Simulation summary

MnN [I4/mmm] by r2SCAN+SOC => net magnetic moment μ 0.0 μ_B/atom
monoclinic Mg₂Be₂Zn₃S₇ [Cm, no. 8] by r²SCAN => formation energy -1.2 eV/atom
monoclinic CoNi₅ [C2/m, no. 12], -1% biaxial strain in the (001) plane by PET-OMat-S (machine-learned potential) => V/N 11 Å³ per atom
TlI-type SnS, +2% biaxial strain in the (010) plane by GGA-PBEsol (remark: doubtful) => electron band mass 0.10 m_e [measured: unstrained SnS (orthorhombic, Pnma): electron mass 0.45 m_e (density-of-states)]